[r2SCAN meta-GGA] CdRu₄Sc₅ (space group P4/mmm, No. 123): ⟨V_Bader⟩(Sc) = 10.6 Å³, ⟨V_Bader⟩(Ru) = 23.5 Å³, ⟨V_Bader⟩(Cd) = 27.3 Å³
[r2SCAN meta-GGA] Ca₂Ga₃Ir₄Ta (space group P-4m2, No. 115): ⟨V_Bader⟩(Ca) = 13.3 Å³, ⟨V_Bader⟩(Ta) = 15.8 Å³, ⟨V_Bader⟩(Ir) = 25.3 Å³, ⟨V_Bader⟩(Ga) = 14.3 Å³
[r2SCAN meta-GGA] GdPPd (space group P6₃/mmc, No. 194): ⟨V_Bader⟩(Gd) = 16.7 Å³, ⟨V_Bader⟩(Pd) = 19.9 Å³, ⟨V_Bader⟩(P) = 20.9 Å³
[r2SCAN meta-GGA] Fe3Rh2Pd (space group P4/mmm): ⟨V_Bader⟩(Fe) = 10.6 Å³, ⟨V_Bader⟩(Rh) = 16.4 Å³, ⟨V_Bader⟩(Pd) = 17.1 Å³
[r2SCAN meta-GGA] Ag₂AuBaZn (space group Imm2, No. 44): ⟨V_Bader⟩(Ba) = 27.1 Å³, ⟨V_Bader⟩(Ag) = 23.2 Å³, ⟨V_Bader⟩(Au) = 28.0 Å³, ⟨V_Bader⟩(Zn) = 18.6 Å³
[r2SCAN meta-GGA] Al₈FeY₂ (space group P4/mmm, No. 123): ⟨V_Bader⟩(Y) = 15.4 Å³, ⟨V_Bader⟩(Fe) = 29.1 Å³, ⟨V_Bader⟩(Al) = 17.3 Å³
[r2SCAN meta-GGA] LaRhSi₂Tc (space group I-4m2, No. 119): ⟨V_Bader⟩(La) = 20.6 Å³, ⟨V_Bader⟩(Tc) = 19.0 Å³, ⟨V_Bader⟩(Rh) = 19.5 Å³, ⟨V_Bader⟩(Si) = 15.6 Å³
[r2SCAN meta-GGA] MnTa₃ (space group Immm, No. 71): ⟨V_Bader⟩(Ta) = 16.6 Å³, ⟨V_Bader⟩(Mn) = 14.8 Å³
[r2SCAN meta-GGA] C₂Ge₂Sc₃Zr (space group P3m1, No. 156): ⟨V_Bader⟩(Sc) = 10.5 Å³, ⟨V_Bader⟩(Zr) = 13.3 Å³, ⟨V_Bader⟩(Ge) = 27.3 Å³, ⟨V_Bader⟩(C) = 16.8 Å³
[r2SCAN meta-GGA] B₆Nb₂Zr (space group P6/mmm, No. 191): ⟨V_Bader⟩(Zr) = 11.1 Å³, ⟨V_Bader⟩(Nb) = 11.8 Å³, ⟨V_Bader⟩(B) = 8.5 Å³
[r2SCAN meta-GGA] Ac₂B₄Ir₅ (space group Fmmm, No. 69): ⟨V_Bader⟩(Ac) = 21.2 Å³, ⟨V_Bader⟩(Ir) = 18.1 Å³, ⟨V_Bader⟩(B) = 8.1 Å³
[r2SCAN meta-GGA] Ga₂Ni₅Si (space group I4/mmm, No. 139): ⟨V_Bader⟩(Ni) = 11.0 Å³, ⟨V_Bader⟩(Ga) = 11.5 Å³, ⟨V_Bader⟩(Si) = 11.4 Å³